First-principles data

Formula, Symmetry, Case, Method, ¹⁴N quadrupole coupling constant e²qQ/h [MHz], Spin density integrated over the atom's Voronoi cell [electrons]
beta-Si₃N₄, "P6₃/m, #176", "gold atom occupying a silicon lattice site (AuSi), charge +1, spin 1, about C1 symmetry, nucleus: N with 3 Si at 1.76 to 1.77 Å, 2.5 Å from the atom with the most spin", r2SCAN on HSE06 geometries, -0.82, 0.203